Computed values

Crystal & Symmetry & System & Method & Remark & Result \\
\hline
BaAuZn2 & R-3m & - & DFT-PBEsol & - & orientationally averaged ρλ figure of merit 12.87 10⁻¹⁶ Ω m²; basal-plane ρλ 10.68 10⁻¹⁶ Ω m²; product of resistivity and electron mean free path along the c direction 21.84 10⁻¹⁶ Ω m²; VRH Poisson's ratio 0.358; polycrystalline longitudinal sound velocity 3.027 km s⁻¹; transverse wave speed c$_{T}$ in a polycrystalline solid 1.425 km s⁻¹ \\
ordered Ga$_{0.5}$Al$_{0.5}$N & No. 115 & (001) in-plane biaxial strain of +0.8% & QSGW & doubtful: the differences between the cells may be largely numerical noise or rounding & theoretical minimum vertical band gap 4.904 eV \\
In$_2$CaBaN$_2$ & #74 & - & DFT-HSE06 & - & theoretical band-gap energy 0.00 eV \\
Y$_{2}$SeOF$_{2}$ & No. 99 & - & SevenNet-0 (machine-learned potential) & - & mean atomic volume 16.1 Å^3/atom \\
Ti$_{4}$V$_{2}$CN & No. 164 & - & DFT-r2SCAN & - & electronic density of states near the Fermi level (within about 0.2 eV) 1.055 states/eV per atom \\
Zn$_{2}$Cd$_{3}$S$_{3}$Te$_{2}$ & No. 160 & - & DFT-PBEsol & without LO-TO splitting & highest-frequency Γ mode without LO–TO splitting 309 cm⁻¹ \\
Ag2 Be1 S4 Sn1 & I-4, #82 & - & PET-OMat-S (machine-learned potential) & - & mean atomic volume 21.6 Å^3/atom \\
CuAgHgGeS4 & I-4 & - & DFT-PBEsol & - & Hill-averaged shear modulus G$_{H}$ 22.40 GPa; Young's modulus E in the Hill approximation 60.93 GPa; maximum zone-centre vibrational frequency of the computational cell 360.6 cm⁻¹; enthalpy of mixing ΔH$_{mix}$ from the I$\bar{4}$2m end members Cu$_{2}$HgGeS$_{4}$ and Ag$_{2}$HgGeS$_{4}$ -0.453 meV atom⁻¹; VRH Poisson's ratio 0.360; polycrystalline longitudinal sound velocity 4.242 km s⁻¹ \\